Simulation summary

Formula  Case  Theory  Remark  Result
reaction TiCl4* → TiCl3* + Cl* on Al-terminated γ-TiAl(110) precovered with 3.7 CH3CH(CH2)CH3 per nm²  1.37 nm² cell  rev-vdW-DF2  the barrier may be too high, as the path starts above the reactants' lowest state; the surface itself rearranges; the layer rearranges into a higher form than its reference, and a lower one may exist; may include a further rebuilding of the surface  d(Ti–Cl) at the transition state for the bond being cleaved 3.19 Å; imaginary frequency of the transition state (magnitude, rigid slab) 46 cm⁻¹; total net Bader charge of the adsorbed species in the TS geometry -1.72 e; ZPVE correction to the forward barrier height -0.03 eV
reaction Ti(CH₃)Cl₃* + AlH₂* → Ti(CH₃)Cl₂* + AlH₂Cl* on the Al-terminated Al₃Ti(110) surface  -  rev-vdW-DF2  -  d(Ti–Cl) at the transition state for the bond being cleaved 3.39 Å; d(Cl–Al) at the transition state for the incipient bond 2.35 Å; imaginary frequency of the transition state (magnitude, rigid slab) 34 cm⁻¹; total net Bader charge of the adsorbed species in the TS geometry -2.05 e; ZPVE correction to the forward barrier height 0.00 eV